Calculated properties

| compound | space group | theory | remark | result |
|---|---|---|---|---|
| Fe2NiPtB4 | Pm | PBEsol | - | DOS within ~0.2 eV of EF 0.362 states/eV per atom; near-EF spin polarization -30.94 %; largest single-site spin moment (m_max) 0.440 μB |
| SrLa3As3S | P-6m2 | MACE-MPA-0 (machine-learned potential) | without LO-TO splitting | maximum zone-center phonon frequency (no LO-TO splitting) 246 cm⁻¹ |